DFT (r2SCAN) gives Ga5NP4 (Imm2) a CBM effective mass of 0.13 m_0.

rVV10 predicts that Ge2H4O2SSe (Pc) (under an applied pressure of 3 GPa) has a CBM effective mass of 0.66 m_0.